First-principles data

Within optB88-vdW//rev-vdW-DF2, the reaction C6H6* → cyclo[CCHCHCHCHCH]* + H* on Si-terminated tetragonal MoSi2(112) precovered with 16.9 Si per nm² (cell cross-section 1.24 nm^2) (remark: not checked against measurements; the surface itself rearranges; the layer rearranges into a lower form than its reference; the layer has a lower arrangement that the search missed) is found to have a reaction energy (each species adsorbed separately) of -0.80 eV.
polar orthorhombic (Pca21) Hf0.5Zr0.5O2 with Gd on 6.25% of the cation sites and compensating vacancies on 1.56% of the O sites ((001) film at -3% biaxial strain, one quasi-random Hf15Zr15Gd2O63 cell) was studied in r²SCAN+rVV10 (remark: not checked against measurements), where its lattice constant a equals 5.111 Å, its lattice constant b equals 4.906 Å and its lattice constant c equals 5.203 Å.
Within harmonic transition-state theory on r²SCAN+rVV10//rev-vdW-DF2, cyclo[C(CH2CH3)(SiH3)CHCHCHCH](ad) → C2H5C5H4(ad) + SiH3(ad) on NiSi2(111) (Si-terminated) (remark: the same calculation in rev-vdW-DF2 missed its lab check on barriers) is found to have a log10 of the forward rate constant in s⁻¹ (200 °C) of 4.6, a log10 of the forward rate constant in s⁻¹ (300 °C) of 6.2, a log10 of the forward rate constant in s⁻¹ (400 °C) of 7.3, a log10 of the backward rate constant in s⁻¹ (300 °C, per site at unit coverages) of -4.2 and a log10 of the reaction probability per collision from the gas (300 °C) of -4.3.
Within r²SCAN + Landauer transport, the fcc Rh(111) / one sheet of h-BN / fcc Rh(111) junction (listed from the bottom up, matched at 13:16:13 surface cells, strained by up to 1.8%, each crystal's close-packed rows turned from the last one's by 14° then 14°, the two leads aligned, taking the sheet's zigzag rows) (remark: this method missed its lab check on sharp joins of pure metals; an idealized interface; a layer is distorted or partly rebuilt) is found to have a specific resistance of 2.08 fΩ m², a mean electron reflection probability of 82.0 % and a Landauer conductance per area of 0.3942 ×10¹⁵ S/m².
Within DD-PBE0 on HSE06 geometries, interstitial Cu in α-quartz SiO2 (P3221) (charge 0, spin 1/2, about C2 symmetry, nucleus: Cu with 2 O at 2.15 to 2.16 Å and 1 Si at 2.33 Å, part of the defect and with the most spin) (remark: not checked against measurements; this charge is never the stable one; the sign means little, as η is near 1) is found to have a quadrupole coupling eQVzz/h of ⁶³Cu of 26.7 MHz.
An O atom (bonded to 1 In, 1 Ga and 1 Zn; 3.24 Å from the defect) at an O vacancy holding one H (charge +1; as H on metal; the missing O was bonded to 1 In and 2 Ga; nearest metals Ga at 1.8 Å, In at 2.1 Å, Ga at 2.8 Å, Ga at 3.2 Å and Ga at 3.2 Å) in amorphous In-Ga-Zn oxide (In:Ga:Zn = 1:3:2) was studied in LAK on r²SCAN geometries (remark: such values missed their lab check; a learned potential made the glass), where its quadrupole coupling C_Q of ¹⁷O equals 5.37 MHz.
epsilon-tantalum mononitride (P-62m, no. 189) (r2SCAN-relaxed structure) was studied in r²SCAN + Boltzmann transport with a constant mean free path (remark: not checked against measurements), where its transverse orbital magnetoresistance Δρ/ρ (averaged over three axes, with field times mean free path at 100 T nm) equals 0.35 %, its transverse orbital magnetoresistance Δρ/ρ (averaged over three axes, with field times mean free path at 1000 T nm) equals 23 %, its longitudinal orbital magnetoresistance Δρ/ρ (averaged over three axes, with field times mean free path at 100 T nm) equals 0.032 % and its longitudinal orbital magnetoresistance Δρ/ρ (averaged over three axes, with field times mean free path at 1000 T nm) equals 1.4 %.
Within r²SCAN+rVV10, an unsupported (111) nanosheet comprising 5 cationic layers of orthorhombic Pca21-HfO2 (P ∥ c, 3 NH3(ads) per face, 45 Å² cell) (remark: not checked against measurements) is found to have a mean bond length in cation layer 1 (counted from the polarization's positive face) of 2.127 Å, a mean bond length in cation layer 2 (counted from the polarization's positive face) of 2.125 Å, a mean bond length in cation layer 3 (counted from the polarization's positive face) of 2.125 Å, a mean bond length in cation layer 4 (counted from the polarization's positive face) of 2.126 Å and a mean bond length in cation layer 5 (counted from the polarization's positive face) of 2.137 Å.